Computed values

non-crystalline In–Ga–Zn oxide with [In]:[Ga]:[Zn] = 1:1:2, O atom (bonded to 1 In and 3 Zn; 3.26 Å from the defect) at an O vacancy holding one H (charge -1; as H on metal; the missing O was bonded to 1 In, 1 Ga and 2 Zn; nearest metals In at 1.7 Å, In at 2.1 Å, Zn at 2.2 Å, Ga at 2.7 Å and Zn at 3.2 Å) | r²SCAN (remark: such values missed their lab check; a learned potential made the glass; metals trap two of the electrons, and in HSE06 such forms are almost never as stable as charge +1; includes a lasting rearrangement of the glass) | C_Q(¹⁷O) -0.95 MHz | ηQ 0.80
gas-phase reaction HfI4 + Si(CH3)(OSiH3)3 → Hf(CH3)I3 + SiI(OSiH3)3, second reactant: a molecular model of a methyl; surface modeled: a low-k organosilicate | ωB97M-V//ωB97X-D3(BJ) (remark: not checked against measurements) | ΔH of reaction at 298 K 100.0 kJ mol⁻¹ | ΔrG(100 °C, 1 bar) 86.8 kJ mol⁻¹ | ΔrG(200 °C, 1 bar) 83.1 kJ mol⁻¹ | ΔrG(300 °C, 1 bar) 79.4 kJ mol⁻¹ | ΔrG(400 °C, 1 bar) 75.5 kJ mol⁻¹
gas-phase dissociation TeCl(OiPr)⁻ → TeCl + OiPr⁻ | ωB97M-V//ωB97X-D3(BJ) (remark: not checked against measurements) | energy change on dissociation at 0 K 2.49 eV
adsorbed CH₂CHC on Si–Ti-terminated C54-TiSi₂(131) (lattice constants ordered a < b < c) | rev-vdW-DF2 | total net Bader charge summed over the adsorbate atoms -1.54 e | adsorption-induced work function change at a coverage of one adsorbate per 1.11 nm² -0.03 eV | maximum harmonic vibrational wavenumber of the adsorbate 3124 cm⁻¹
dissociative ionization of gaseous FeH(CO)₃ into Fe(CO)₃ + H⁺ + 2 e⁻ by electron impact | B2GP-PLYP-D3(BJ)//ωB97X-D3(BJ) (remark: not checked against measurements; spin-contaminated) | thermodynamic energy threshold E_thr at 0 K 16.33 eV
tetragonal TiAl (No. 123), Sᵢ diffusion | PBEsol on rescaled r2SCAN geometries (remark: not checked against measurements; run without spin, though r2SCAN would give the crystal moments) | classical energy barrier to three-dimensional migration (no ZPE) 1.96 eV | ZPE-corrected 3D migration barrier (ZPE from r2SCAN) 1.93 eV
amorphous Al2O3 with 7.2 F per nm², etch step *AlF + HCl(g) → *AlF-Cl + H (on 1 O) (HCl splitting its H-Cl bond), at a site with one Al that starts bonded to F at 1.78, O at 1.80, O at 1.88, O at 1.88 and O at 1.88 Å, 1.11 nm² cell | transition-state theory on rev-vdW-DF2//r2SCAN+rVV10 (remark: not checked against measurements; a lower path may exist; a surface atom is also pulled from its site; one patch of a glass that a learned potential made; one site of one small amorphous model; the surface is metastable, as it has a lower form) | log10 of the rate of passage through the TS in s⁻¹ per free site from the gas-phase reactant at 1 Torr and 250 °C 4.9 | log10 of the rate of passage through the TS in s⁻¹ per free site from the gas-phase reactant at 1 Torr and 600 °C 4.1 | base-10 logarithm of the first-order rate constant in s⁻¹ for reaction of the adsorbed reactant at 25 °C 6.8 | base-10 logarithm of the first-order rate constant in s⁻¹ for reaction of the adsorbed reactant at 250 °C 9.4 | base-10 logarithm of the first-order rate constant in s⁻¹ for reaction of the adsorbed reactant at 600 °C 10.9
Ru(0001)-p(2×2)-O (θ = 1/4, hcp sites), C atom (bonded to H and 2 C, and to O of the surface) of intact adsorbed benzaldehyde, adsorbed at a surface density of 0.99 × 10¹⁴ per cm² | RPBE ΔSCF on r2SCAN+rVV10 geometries (remark: its lab check passed, but had no case like this; a bond of the surface opens) | binding energy Eb of the carbon 1s level with respect to the Fermi energy after calibration to one experimental line 285.80 eV
wurtzite BeO, Li interstitial, under the most favourable growth conditions for the dopant, Δμ_Li = -0.02 eV relative to the elemental phase | r2SCAN with HSE06 band edges (remark: a lower state may be missing; not checked against measurements) | formation energy E_f of the defect with charge +1 for a Fermi level at the top of the valence band -2.65 eV | ΔHf (EF = E_VBM + Eg/2) 2.13 eV
dissociation of Al(acac)(CH₃)* into Al(CH₃)* and acac* on Al/Co-terminated CoAl(110), acac: acetylacetonate | harmonic transition-state theory on RPBE//rev-vdW-DF2 (remark: the saddle has no imaginary mode on a rigid slab; DFT didn't follow the whole path) | log₁₀(k_−1/s⁻¹), reverse step, per site with θ = 1 for each reacting adsorbate, T = 300 °C 8.2
an isolated pair of neutral Nb and Sn atoms, lowest electronic state found | scalar-relativistic r2SCAN | energy of the second-lowest electron configuration found relative to the lowest at r = 1.4 Å 0.89 eV | energy of the second-lowest electron configuration found relative to the lowest at r = 2 Å 0.65 eV | energy of the second-lowest electron configuration found relative to the lowest at r = 2.2 Å 0.34 eV | energy of the second-lowest electron configuration found relative to the lowest at r = 2.4 Å 0.07 eV
gas-phase ion-pair dissociation e⁻ + ReCl₄ → ReCl₃⁺ + Cl⁻ + e⁻ | ωB97M-V//ωB97X-D3(BJ) (remark: not checked against measurements) | thermodynamic energy threshold E_thr at 0 K 7.94 eV
gas-phase reaction SiH3(OtBu) → SiH3(OH) + Me2C=CH2 | ωB97M-V//PBE0-D3(BJ) (remark: not checked against measurements) | enthalpy change of the reaction at 298 K 61.5 kJ mol⁻¹ | reaction Gibbs energy, ΔrG, at T = 298 K and p = 1 bar 11 kJ mol⁻¹ | reaction Gibbs energy, ΔrG, at T = 500 K and p = 1 bar -25 kJ mol⁻¹ | reaction Gibbs energy, ΔrG, at T = 700 K and p = 1 bar -60 kJ mol⁻¹
initially bare Si(100), with buckled dimers (p(2×2)), then modified (added F: 8.5 per nm²), recoil ejection of F from the surface, kick along the outward normal to the F atom, which has 1 F-Si bond to the surface and is outermost, 1.18 nm² cell at 0 K, one trajectory after a recoil of 6.833 eV | r2SCAN molecular dynamics | net potential-energy increase ΔEp after 6.78 fs 1.71 eV | net potential-energy increase ΔEp after 15.08 fs 3.47 eV | net potential-energy increase ΔEp after 25.89 fs 4.72 eV | net potential-energy increase ΔEp after 37.49 fs 5.45 eV | net potential-energy increase ΔEp after 54.84 fs 5.85 eV | net potential-energy increase ΔEp after 74.4 fs 5.93 eV
amorphous In-Zn oxide (In:Zn = 5:1), O atom (bonded to 4 In; 3.07 Å from the defect) at an O vacancy (charge +2; the missing O was bonded to 2 In and 1 Zn; nearest metals In at 1.9 Å, Zn at 2.0 Å, In at 2.2 Å, In at 3.0 Å and In at 3.2 Å) | HSE06 on r2SCAN geometries (remark: such values missed their lab check; a learned potential made the glass; the structure isn't a minimum in HSE06) | C_Q(¹⁷O) 3.30 MHz
Co(0001) (clean surface), ordered monolayer of the thiol C2H6S (R-SH → RS* + ½ H2, R = ethyl), 1-molecule cell, 4.76 molecules/nm² | rev-vdW-DF2 | average number of bonds formed with the substrate 3 per molecule | mean S_ads–Co_surf bond length 2.24 Å
α-SnO (P4/nmm), Cl on O's site | HSE06 (remark: a further charge may be stable; this method missed its lab check) | max. stable charge state q 1 e | lowest stable charge state 0.00 e
reaction TaH3(Cp)* → TaH2(Cp)* + H* on Si-terminated TaSi2(10-12) | rev-vdW-DF2 | Ta-H bond length in the transition state (breaking bond) 2.64 Å | transition-state imaginary-mode wavenumber with immobile slab atoms, sign dropped 462 cm⁻¹ | Q_ads^TS (Bader, net) -0.15 e | zero-point vibrational energy correction to the forward reaction barrier -0.01 eV
pair of bare Mo(110) and, as its reference, amorphous HfO₂ with 6.7 OH/nm², initial uptake of tetrakis(dimethylamido)hafnium after the inhibitor (dimethylamino)trimethylsilane (100 Pa; a layer with a one-molecule gap in each cell wherever it stays), precursor pressure of 10 Pa | transition-state theory on rev-vdW-DF2//r2SCAN+rVV10 (no better than guessing on published processes) (remark: this method missed its lab check on sticking probabilities; first steps on ideal surfaces, not a film's selectivity; one patch of a glass that a learned potential made; this approach missed its lab check on selectivity; uptake on HfO2 is rough; uptake on Mo(110) may be too high) | orders of magnitude by which uptake on Mo(110) is faster than on HfO₂ at 150 °C 3.1 | orders of magnitude by which uptake on Mo(110) is faster than on HfO₂ at 250 °C 4.3
cluster of 3 Sn atoms on α-cristobalite SiO₂(101) with 4.9 surface F per nm², most favorable stacked or standing-up configuration | r2SCAN+rVV10 | shortest Sn-Sn internuclear distance in the cluster 2.75 Å | nearest-neighbor distance to a surface O atom 3.54 Å | net Bader charge of the cluster 0.09 e | Hirshfeld-partitioned net spin moment on the supported cluster 0.1 Bohr magnetons | cluster–support adhesion energy, E_adh (gas-phase cluster fixed in the adsorbed geometry as reference, positive for binding) 0.34 eV
F-for-O substitution in amorphous In-Ga oxide with 2 In to every 1 Ga, Q = +1, fluoride ion, CN = 3, r(Ga–F) = 2.02 Å, r(In–F) = 2.14/2.19 Å | r²SCAN (remark: a learned potential made the glass) | largest harmonic vibrational wavenumber with only the defect atoms free to move 480 cm⁻¹ | net atomic charge of that F from Bader analysis -0.80 e
HfSiO₄ (amorphous), reaction Hf-O + H2O → Hf-OH + H-O of one molecule with one Hf-O bond, at the top of the reaction barrier for one typical 2.07 Å bond, first shell of the attacked Hf: 6 O, of the leaving O: 3 Hf at 98° and 138° to the bond | r2SCAN+rVV10 (remark: a learned potential made the glass; other bonds change too; the attacked bond doesn't fully break) | Bader atomic charge Q of the attacked hafnium centre 2.62 e | AIM charge on the departing oxygen atom -1.27 e | partial charge (Bader) on the molecule's O -1.29 e | partial charge (Bader) on the transferred H 0.63 e
wurtzite GaN alloyed with Gd at 8.33% of the cation sites, (0001) film, equibiaxial strain +2%, one SQS realization (Ga₄₄Gd₄N₄₈), single polarization domain | r2SCAN+rVV10 | clamped-ion piezoelectric stress constant e33 -0.79 C/m2 | internal-strain part of the piezoelectric stress constant e33 2.13 C/m2 | C33 (clamped-ion) 398 GPa
the aqueous cleavage of the Si-Si bond of Si(OSiH3)2(SiH3)-SiH3 (a cluster model of silicon under its native oxide) by HF, 3 further explicit waters, etchant at 1 mol/L, associative path | LC-ωPBE-D3(BJ)/SMD//B3LYP-D4 (remark: this method missed its lab check) | G_rel of the reactant complex (RC) at 25 °C, with the infinitely separated reactants set to zero 33.3 kJ mol⁻¹ | Gibbs free energy of the first transition state (Si-F bond formation and 2 H transfers) relative to the separated reactants at 25 °C 51.5 kJ mol⁻¹ | ΔG(INT) vs. separated reactants (adduct, 25 °C) 49.1 kJ mol⁻¹ | ΔG(TS2) vs. separated reactants (Si–Si cleavage, 2 H transfers, 25 °C) 91.1 kJ mol⁻¹ | ΔG of the product complex vs. separated reactants (25 °C) -91.7 kJ mol⁻¹
isolated slab with 8 metal-atom layers built from bulk P21/c Hf₀.₅Zr₀.₅O₂ in the (011) orientation, 5 H₂O adsorbed on each side of the slab per 38 Å² cell, alternating Hf and Zr cation planes | one-shot HSE06 on r2SCAN+rVV10 orbitals and geometries (remark: not checked against measurements; some molecules are loosely bound and turn easily; sensitive to the arrangement of H; the k-mesh can miss a band edge) | average ionization potential of the two surfaces 6.61 eV | E_vac − E_CBM averaged over both faces 0.99 eV | calculated energy gap (counting any surface states) 5.60 eV
amorphous In-Ga-Zn oxide (In:Ga:Zn = 1:3:6), In atom (neighbours O at 2.02, 2.03, 2.08 and 2.12 Å; nearest metal Zn at 3.11 Å; 2.03 Å from the defect) at an O vacancy (charge +1; the missing O was bonded to 1 In, 1 Ga and 2 Zn; nearest metals Ga at 1.8 Å, In at 2.0 Å, Zn at 2.1 Å, Zn at 2.1 Å and Zn at 3.5 Å) | r²SCAN (remark: not checked against measurements; a learned potential made the glass; this method's Ga and In couplings were 30 to 70% too small in two measured radicals; the isotropic part lacks core polarization; this form is never the stable one in HSE06) | isotropic hyperfine constant A_iso of ¹¹⁵In 282 MHz | principal hyperfine parameter Aii of ¹¹⁵In (smallest in magnitude) 264 MHz | middle eigenvalue of the In-115 hyperfine matrix (ordered by magnitude) 265 MHz | principal value of A(¹¹⁵In) with the largest magnitude 316 MHz
Al (Fm-3m), Mn on Al's site at the intrinsic stacking fault on (111) | r²SCAN | nearest-neighbour distance of Mn at the site closest to the fault plane 2.793 Å | nearest-neighbor distance of Mn far from the fault 2.786 Å | relaxation volume at a bulk-like site far from the fault plane -3.9 Å^3
cubic CdTe (No. 216), He interstitial at the (111) CTB, rotational twin, charge state 0 | PBEsol on r2SCAN geometries (remark: not checked against measurements) | segregation energy at the lowest-energy site in the fault (negative = bound) -0.081 eV
hydrolytic cleavage of the silicon–oxygen bond of the SiO₂ model compound Si(OH)₂F-OSiH₃ by H₃O⁺ in aqueous acid, plus 3 explicit H2O, etchant conc. 1 M, proceeding associatively | ωB97M-V/SMD//B3LYP-D4 (remark: this method missed its lab check; probably too high, as the hydronium must stay beside the bond) | G_rel of the reactant complex (RC) at 25 °C, with the infinitely separated reactants set to zero 31.7 kJ mol⁻¹ | ΔG of the first intermediate (adduct) vs. separated reactants at 25 °C 59.5 kJ mol⁻¹ | free energy of the second transition state (2 hydrogen transfers) with respect to the isolated reactants at 25 °C 85.7 kJ mol⁻¹ | Gibbs free energy of the second intermediate (adduct) relative to the separated reactants at 25 °C 76.8 kJ mol⁻¹ | Gibbs free energy change from the isolated reactants to transition state 3 (silicon–oxygen bond scission) at 25 °C 79.1 kJ mol⁻¹ | ΔG of the product complex vs. separated reactants (25 °C) 56.5 kJ mol⁻¹
hydroxylated rutile SnO₂(110) with 4.7 terminal OH and 4.7 bridging OH per nm², reaction O-H* + (O)2Sn(NMe2)2* → (O)3Sn(NMe2)* + HNMe2 (later ligand exchange; following O-H* + Sn(NMe2)4 → O-Sn(NMe2)3* + HNMe2 and then O-H* + O-Sn(NMe2)3* → (O)2Sn(NMe2)2* + HNMe2; the grafted Sn is bonded to two O of the surface), slab model with a 1.29 nm² lateral cell | RPBE//r2SCAN+rVV10 (remark: not checked against measurements; sensitive to the slab's thickness; the proton has already passed before the step; the starting fragment isn't quite the equation's) | reaction energy to the separated products 1.03 eV | reaction energy to infinitely separated products (best site among those sampled) 0.16 eV
non-crystalline In–Ga–Zn oxide with [In]:[Ga]:[Zn] = 1:1:4, Zn atom (bonded to 4 O; 2.27 Å from the defect) at an O vacancy holding two H (charge +2; as one H on metal and a hydroxyl; the missing O was bonded to 1 Ga and 2 Zn; nearest metals Ga at 1.8 Å, Zn at 1.9 Å, Zn at 2.9 Å, Ga at 3.3 Å and Zn at 3.4 Å) | LAK on r2SCAN geometries (remark: such values missed their lab check; a learned potential made the glass; the sign means little, as η is near 1) | ⁶⁷Zn C_Q 24.4 MHz
otherwise bare Si(001)-2×1 with a single-atomic-layer Ge termination, reaction SiH3* → SiH2* + H* (decomposition of an adsorbed fragment; the group's H moves to a surface Ge atom that is three or more bonds from its site, and its Si atom bonds to a surface Ge atom that is two bonds from its site) at the two atoms of one dimer (Ge-SiH3 and Ge-H), slab model with a 2.36 nm² lateral cell | transition-state theory on r2SCAN+rVV10 (remark: this method missed its lab check on barriers; a state with two lone dangling bonds may have a lower, spin-polarized form) | log10[k(400 °C)/s⁻¹] 1.2 | log10[k(600 °C)/s⁻¹] 3.6 | log10[k(800 °C)/s⁻¹] 5.2 | log10[k(1000 °C)/s⁻¹] 6.2